First-principles data

AlN(0001), with three F for every four top Al atoms, surface Al atom (bonded to 3 N, and to C of the adsorbate; 1.6 Å below the adsorbate-free surface's top heavy atom) beside reacted ZnEt2 (split into C2H5Zn (on F) and C2H5 (on Al)), coverage 1.00 per nm² | r2SCAN ΔSCF on r2SCAN+rVV10 geometries (remark: its lab check passed, but had no case like this; the slab has an unscreened polarization field; the slab's own field lowers the top's lines by roughly 0.55 eV against the substrate's; other products may be lower) | Al 2p3/2 BE shift from the substrate signal: -0.91 eV | initial-state contribution to the Al 2p3/2 core-level shift relative to the substrate peak: -1.01 eV
amorphous Al2O3 with a surface OH density of 7.2 nm⁻², surface Al atom (bonded to 5 O, and to O of the adsorbate; 1.9 Å below the adsorbate-free surface's top heavy atom) beside intact adsorbed SiPh(OMe)3, coverage 0.45 × 10¹⁴ cm⁻² | PBEsol ΔSCF on r2SCAN+rVV10 geometries (remark: its lab check passed, but had no case like this; one small patch, and a learned potential made the glass; the surface is metastable, as it has a lower form) | Al 2p3/2 BE shift from the substrate signal: 0.75 eV